Calculations on Mg3S2Se (R3m, No. 160) with LDA yield a computed electronic band gap of 2.7 eV.

Calculations on TiO2 (titanium dioxide) (Pna21, No. 33) (+2% uniaxial strain along [010], other dimensions held) with r²SCAN yield an ε(0) of 7. When unstrained TiO2 (rutile, P42/mnm) is measured, the static permittivity is 100 (static).